Computed values

Compound; Space group; System; Functional; Remark; net magnetization [μ_B/atom]
ZnFeO2; P4/mmm; -; DFT-LDA; -; 0.7
YRu3SnSi; P-6m2; +1.2% biaxial strain in the (0001) plane; GGA-PBE; -; 0.1
HfVN2; P4/mmm; -; PW91; -; 0.3
FePtAuNi; Pmmm; on the lattice of FePtPdNi; r2SCAN meta-GGA; -; 1.1
Ag2MnGeTe4; I-42m; -; GGA-PBEsol; not the ground state; 0.6
YMn3Nb3Ge6; P6mm; (0001) biaxial strain, ε = -1.6%; GGA-PBEsol; -; 0.4
VSn3S8; R-3m; -; GGA-PBE; -; 0.1
L12 NiPd3; -; -; r2SCAN meta-GGA; doubtful; 0.5
FePtPd2; Fm-3m; at 8 GPa; GGA-PBE; -; 1.0
FePdNiPt; P4/mmm; -; vdW-DF-cx; -; 1.1
Pd2CoNi; P3m1; -; DFT-LDA; -; 0.8
Li2MnF5; C2/c; -1% uniaxial deformation along [010]; GGA-PBEsol; not the ground state; 0.5